tetragonal SnZn<sub>2</sub>O<sub>4</sub> (P4<sub>1</sub>22, tetragonal), Be<sub>Zn</sub> defect, substitutional 4a site bonded to 6 O, mean bond length at the site 2.13 Å, atoms exchanged with the pure elemental phases by hybrid DFT (HSE06) (remark: not checked against measurements) → formation energy (E<sub>F</sub> = E<sub>g</sub>/2) -1.60 eV, favored charge state for the Fermi level at the gap center 0.00 e, formation energy in the +2 charge state with the Fermi level at the valence band maximum -2.42 eV, formation energy in the +1 charge state with the Fermi level at the valence band maximum -2.04 eV, formation energy in the 0 charge state with the Fermi level at the valence band maximum -1.60 eV
B-Nb<sub>2</sub>O<sub>5</sub> (C2/c, monoclinic), Fe<sub>Nb</sub> defect, each chemical potential set to the energy per atom of the pure element by r2SCAN with HSE06 band edges (remark: not checked against measurements) → formation energy (E<sub>F</sub> = E<sub>g</sub>/2) 6.69 eV, favored charge state for the Fermi level at the gap center -2 e
zircon-type HfSiO<sub>4</sub>, Se<sub>O</sub> defect, each chemical potential set to the energy per atom of the pure element by rev-vdW-DF2 with HSE06 band edges (remark: not checked against measurements) → formation energy (E<sub>F</sub> = E<sub>g</sub>/2) 7.54 eV, favored charge state for the Fermi level at the gap center 0.00 e
cubic ordered In<sub>0.25</sub>Al<sub>0.75</sub>P (P-43m, cubic), Ag<sub>i</sub> defect, ordered alloy, chemical potentials referenced to the elemental phases by rev-vdW-DF2 with HSE06 band edges (remark: a lower state may be missing; not checked against measurements) → formation energy (E<sub>F</sub> = E<sub>g</sub>/2) 1.82 eV, favored charge state for the Fermi level at the gap center 1 e
cubic ordered Mg<sub>0.125</sub>Zn<sub>0.875</sub>Se (F-43m, cubic), Ag<sub>Zn</sub> defect, at the 4b lattice site of an ordered alloy, with 4 selenium neighbours averaging 2.47 Å from the site, atoms exchanged with the pure elemental phases by r2SCAN with HSE06 band edges (remark: not checked against measurements) → formation energy (E<sub>F</sub> = E<sub>g</sub>/2) 1.78 eV, favored charge state for the Fermi level at the gap center -1 e
zinc-blende BP (F-43m, cubic), Ag<sub>i</sub> defect, each chemical potential set to the energy per atom of the pure element by hybrid DFT (HSE06) (remark: a lower state may be missing; not checked against measurements) → formation energy (E<sub>F</sub> = E<sub>g</sub>/2) 7.99 eV, favored charge state for the Fermi level at the gap center 1 e, formation energy in the +1 charge state with the Fermi level at the valence band maximum 7.01 eV
tetragonal ordered Mg<sub>0.5</sub>Zn<sub>0.5</sub>Se (P-4m2, tetragonal), Si<sub>Mg</sub> defect, ordered alloy, chemical potentials referenced to the elemental phases by r2SCAN+rVV10 with HSE06 band edges (remark: not checked against measurements) → formation energy (E<sub>F</sub> = E<sub>g</sub>/2) 3.19 eV, favored charge state for the Fermi level at the gap center 2 e
ordered Hf<sub>0.5</sub>Zr<sub>0.5</sub>O<sub>2</sub> (Cmmm, orthorhombic), Ce<sub>Zr</sub> defect, each chemical potential set to the energy per atom of the pure element by r2SCAN with HSE06 band edges (remark: not checked against measurements) → formation energy (E<sub>F</sub> = E<sub>g</sub>/2) 0.88 eV, favored charge state for the Fermi level at the gap center 0.00 e
Aurivillius-phase Ta<sub>2</sub>Bi<sub>2</sub>SrO<sub>9</sub> (Cmc2<sub>1</sub>, orthorhombic), P<sub>Bi</sub> defect, each chemical potential set to the energy per atom of the pure element by r2SCAN with HSE06 band edges (remark: not checked against measurements) → formation energy (E<sub>F</sub> = E<sub>g</sub>/2) -2.42 eV, favored charge state for the Fermi level at the gap center 2 e
tetragonal ordered In<sub>0.5</sub>Al<sub>0.5</sub>P (P-4m2, tetragonal), Hf<sub>Al</sub> defect, each chemical potential set to the energy per atom of the pure element by rev-vdW-DF2 with HSE06 band edges (remark: not checked against measurements) → formation energy (E<sub>F</sub> = E<sub>g</sub>/2) 0.78 eV, favored charge state for the Fermi level at the gap center 1 e
orthorhombic perovskite ZrPbO<sub>3</sub> (Pbam, orthorhombic), Ge<sub>Zr</sub> defect, growth conditions chosen to minimise the dopant's formation energy, chemical potentials of -3.59 eV (Ge) and -9.04 eV (Zr) referenced to the elements by r2SCAN with HSE06 band edges (remark: not checked against measurements) → formation energy (E<sub>F</sub> = E<sub>g</sub>/2) 0.72 eV
clausthalite (PbSe), F<sub>i</sub> defect, each chemical potential set to the energy per atom of the pure element by rev-vdW-DF2 with HSE06 band edges (remark: a lower state may be missing; not checked against measurements) → formation energy (E<sub>F</sub> = E<sub>g</sub>/2) -2.48 eV, favored charge state for the Fermi level at the gap center -1 e
cubic La<sub>2</sub>O<sub>3</sub> (Ia-3, cubic), Si<sub>i</sub> defect, each chemical potential set to the energy per atom of the pure element by r2SCAN with HSE06 band edges (remark: a lower state may be missing; an unsure finite-size correction; not checked against measurements) → formation energy (E<sub>F</sub> = E<sub>g</sub>/2) -1.85 eV, favored charge state for the Fermi level at the gap center 4 e
Al7BN8 (Cm), Er on B's site, an ordered alloy, with the pure elements as reservoirs by rev-vdW-DF2 with HSE06 band edges (remark: not converged with the cell's size; the guest's 4f shell is frozen; not checked against measurements) → formation energy (E<sub>F</sub> = E<sub>g</sub>/2) -1.73 eV, favored charge state for the Fermi level at the gap center 0.00 e
Ga7AlAs8 (F-43m), Pb on Ga's site, an ordered alloy, on the 4a site with 4 As neighbours at a mean 2.46 Å, with the pure elements as reservoirs by hybrid DFT (HSE06) (remark: not checked against measurements) → formation energy (E<sub>F</sub> = E<sub>g</sub>/2) 1.73 eV, favored charge state for the Fermi level at the gap center 1 e, formation energy in the +1 charge state with the Fermi level at the valence band maximum 0.99 eV, formation energy in the 0 charge state with the Fermi level at the valence band maximum 2.39 eV
zinc-blende ZnSe (F-43m, cubic), Be<sub>Zn</sub> defect, each chemical potential set to the energy per atom of the pure element by r2SCAN with HSE06 band edges (remark: not checked against measurements) → formation energy (E<sub>F</sub> = E<sub>g</sub>/2) 0.00 eV, favored charge state for the Fermi level at the gap center 0.00 e
Al<sub>2</sub>MgO<sub>4</sub> spinel, Sb<sub>Mg</sub> defect, each chemical potential set to the energy per atom of the pure element by hybrid DFT (HSE06) (remark: not checked against measurements) → formation energy (E<sub>F</sub> = E<sub>g</sub>/2) 6.84 eV, favored charge state for the Fermi level at the gap center 1 e, formation energy in the +3 charge state with the Fermi level at the valence band maximum -1.89 eV, formation energy in the +2 charge state with the Fermi level at the valence band maximum 0.49 eV, formation energy in the +1 charge state with the Fermi level at the valence band maximum 3.25 eV, formation energy in the 0 charge state with the Fermi level at the valence band maximum 8.65 eV
cubic ordered Mg<sub>0.25</sub>Zn<sub>0.75</sub>Se (P-43m, cubic), C<sub>Zn</sub> defect, ordered alloy, chemical potentials referenced to the elemental phases by rev-vdW-DF2 with HSE06 band edges (remark: not checked against measurements) → formation energy (E<sub>F</sub> = E<sub>g</sub>/2) 6.11 eV, favored charge state for the Fermi level at the gap center 0.00 e
CdI2-type HfS<sub>2</sub>, Te<sub>S</sub> defect, each chemical potential set to the energy per atom of the pure element by r2SCAN+rVV10 with HSE06 band edges (remark: not checked against measurements) → formation energy (E<sub>F</sub> = E<sub>g</sub>/2) 1.44 eV, favored charge state for the Fermi level at the gap center 0.00 e
orthorhombic ordered Mg<sub>0.5</sub>Zn<sub>0.5</sub>O (Pmc2<sub>1</sub>, orthorhombic), Nb<sub>Mg</sub> defect, ordered alloy, chemical potentials referenced to the elemental phases by hybrid DFT (HSE06) (remark: a hybrid suits this metal reservoir poorly; not checked against measurements) → formation energy (E<sub>F</sub> = E<sub>g</sub>/2) -0.25 eV, favored charge state for the Fermi level at the gap center 3 e, formation energy in the +3 charge state with the Fermi level at the valence band maximum -6.05 eV, formation energy in the +2 charge state with the Fermi level at the valence band maximum -3.57 eV, formation energy in the +1 charge state with the Fermi level at the valence band maximum -0.01 eV
alpha-As<sub>2</sub>Te<sub>3</sub> (C2/m, monoclinic), Ni<sub>i</sub> defect, each chemical potential set to the energy per atom of the pure element by hybrid DFT (HSE06) (remark: a lower state may be missing; a hybrid suits this metal reservoir poorly; not checked against measurements) → formation energy (E<sub>F</sub> = E<sub>g</sub>/2) 0.09 eV, favored charge state for the Fermi level at the gap center 0.00 e, formation energy in the +1 charge state with the Fermi level at the valence band maximum -0.12 eV, formation energy in the 0 charge state with the Fermi level at the valence band maximum 0.09 eV
rutile MgF<sub>2</sub>, Se<sub>F</sub> defect, each chemical potential set to the energy per atom of the pure element by hybrid DFT (HSE06) (remark: not checked against measurements) → formation energy (E<sub>F</sub> = E<sub>g</sub>/2) 8.19 eV, favored charge state for the Fermi level at the gap center 0.00 e, formation energy in the +4 charge state with the Fermi level at the valence band maximum -2.73 eV, formation energy in the +3 charge state with the Fermi level at the valence band maximum -1.75 eV, formation energy in the +2 charge state with the Fermi level at the valence band maximum 1.12 eV, formation energy in the +1 charge state with the Fermi level at the valence band maximum 4.36 eV
triclinic ordered GeSe<sub>0.25</sub>S<sub>0.75</sub> (P-1, triclinic), Ru<sub>Ge</sub> defect, ordered alloy, Wyckoff site 2i with 3 S neighbors at an average distance of 2.44 Å, chemical potentials of the pure elements by hybrid DFT (HSE06) (remark: a hybrid suits this metal reservoir poorly; not checked against measurements) → formation energy (E<sub>F</sub> = E<sub>g</sub>/2) 0.06 eV, favored charge state for the Fermi level at the gap center 0.00 e, formation energy in the 0 charge state with the Fermi level at the valence band maximum 0.06 eV, formation energy in the -1 charge state with the Fermi level at the valence band maximum 1.22 eV, formation energy in the -2 charge state with the Fermi level at the valence band maximum 2.53 eV
tetragonal SnO, Ce<sub>Sn</sub> defect, each chemical potential set to the energy per atom of the pure element by rev-vdW-DF2 with HSE06 band edges (remark: an unsure finite-size correction; not checked against measurements) → formation energy (E<sub>F</sub> = E<sub>g</sub>/2) -2.80 eV, favored charge state for the Fermi level at the gap center 1 e
Ga3AlP4 (P-43m), H on P's site, an ordered alloy, with the pure elements as reservoirs by rev-vdW-DF2 with HSE06 band edges (remark: not checked against measurements) → formation energy (E<sub>F</sub> = E<sub>g</sub>/2) 3.06 eV, favored charge state for the Fermi level at the gap center 0.00 e
rhombohedral Bi2Te3 (R-3m), Sc on Bi's site, with the pure elements as reservoirs by rev-vdW-DF2 with HSE06 band edges (remark: not checked against measurements) → formation energy (E<sub>F</sub> = E<sub>g</sub>/2) -2.29 eV, favored charge state for the Fermi level at the gap center 0.00 e
monoclinic ordered In<sub>0.125</sub>Al<sub>0.875</sub>N (Cm, monoclinic), Ba<sub>In</sub> defect, ordered alloy, chemical potentials referenced to the elemental phases by r2SCAN with HSE06 band edges (remark: not converged with the cell's size; not checked against measurements) → formation energy (E<sub>F</sub> = E<sub>g</sub>/2) 3.99 eV, favored charge state for the Fermi level at the gap center -1 e
tetragonal ordered AlSb<sub>0.5</sub>As<sub>0.5</sub> (P-4m2, tetragonal), Y<sub>Al</sub> defect, ordered alloy, chemical potentials referenced to the elemental phases by hybrid DFT (HSE06) (remark: a hybrid suits this metal reservoir poorly; not checked against measurements) → formation energy (E<sub>F</sub> = E<sub>g</sub>/2) -0.34 eV, favored charge state for the Fermi level at the gap center 0.00 e, formation energy in the 0 charge state with the Fermi level at the valence band maximum -0.34 eV
monoclinic ordered Sc<sub>0.125</sub>Al<sub>0.875</sub>N (Cm, monoclinic), Er<sub>Sc</sub> defect, ordered alloy, chemical potentials referenced to the elemental phases by r2SCAN with HSE06 band edges (remark: the guest's 4f shell is frozen; not checked against measurements) → formation energy (E<sub>F</sub> = E<sub>g</sub>/2) 1.29 eV, favored charge state for the Fermi level at the gap center 0.00 e
indium aluminum arsenide (InAl3As4) (P-43m, #215), Br-on-As substitution, an ordered alloy, with the pure elements as reservoirs by hybrid DFT (HSE06) (remark: not checked against measurements) → formation energy (E<sub>F</sub> = E<sub>g</sub>/2) 1.33 eV, favored charge state for the Fermi level at the gap center 2 e, formation energy in the +2 charge state with the Fermi level at the valence band maximum -0.82 eV, formation energy in the 0 charge state with the Fermi level at the valence band maximum 2.17 eV
zinc-blende GaSb, Au<sub>Ga</sub> defect, each chemical potential set to the energy per atom of the pure element by r2SCAN+rVV10 with HSE06 band edges (remark: an unsure finite-size correction; not checked against measurements) → formation energy (E<sub>F</sub> = E<sub>g</sub>/2) 1.33 eV, favored charge state for the Fermi level at the gap center -2 e
rhombohedral LaAlO3 (R-3c), Nb on Al's site, with the pure elements as reservoirs by rev-vdW-DF2 with HSE06 band edges (remark: not checked against measurements) → formation energy (E<sub>F</sub> = E<sub>g</sub>/2) 1.16 eV, favored charge state for the Fermi level at the gap center 2 e